DFT results

formula	symmetry	case	theory	energy of formation [eV]
Sn2HgS3	I4/mmm	neutral Hg vacancy, 30-atom cell, from the pure elements	DFT (r2SCAN)	-0.25